Simulation summary

Within r2SCAN, N9O4Zr12 [R-3m] is found to have a volume of 12.2 Å³ per atom.
Cd3GeS6Sr [Cc] was studied in r2SCAN, where its volume equals 25.7 Å³ per atom.
Within r2SCAN, barium acetylide [P42/mnm] is found to have a volume of 24.8 Å³ per atom.
Within r²SCAN+D4, Sb9Te4 [R-3m] is found to have a volume of 31.4 Å³ per atom.
Within PBEsol, BaBi2CsNb3O12 [R32] is found to have a volume of 18.1 Å³ per atom.
Ca3PbS4 [C2/m] was studied in r2SCAN, where its volume equals 24.1 Å³ per atom.
LuNd2Pt2 [R-3] was studied in r2SCAN, where its volume equals 25.2 Å³ per atom.
Pt6SnTe [I4mm] was studied in r2SCAN, where its volume equals 17.5 Å³ per atom.
Th2SnO5 [P4/nmm] was studied in r2SCAN, where its volume equals 15.6 Å³ per atom.
Within r2SCAN, Sr2Al(PO4)(OH)4 [I-4] is found to have a volume of 11.1 Å³ per atom.
O13Ru4Tl4 [Pmma] was studied in r2SCAN, where its volume equals 12.8 Å³ per atom.
AsCdRb [P4/nmm] was studied in r2SCAN, where its volume equals 29.6 Å³ per atom.